Simulation summary

compound & space group & system & theory & remark & result \\
\hline
diamond cubic Si & Fd-3m & N on Si's site next to a vacancy of Si, net spin 1 μB at charge 0 and 0 μB at charge -1 & HISS & the spin is unsure; other motions may carry the capture; the carrier moves to other atoms on the way, and a lower barrier may exist; such barriers missed their lab check, and real ones can be far lower & hole capture barrier from Marcus theory (initial charge state -1) 0.53 eV \\
monoclinic HfO$_2$ & P2$_1$/c & point defect N$_{\mathrm{O}}$, 3-fold Hf-coordinated O site, mean distance 2.08 Å, total magnetic moment 0 μB for q = +3 and 1 μB for q = +2, metastable configuration for q = +3 & r2SCAN & one charge is never the lowest (negative U); a lower electronic state was found; one charge would lose its carrier to a band; the host also self-traps holes; from an extrapolated curve; such barriers missed their lab check, and real ones can be far lower & hole capture barrier from Marcus theory (initial charge state +2) 0.34 eV \\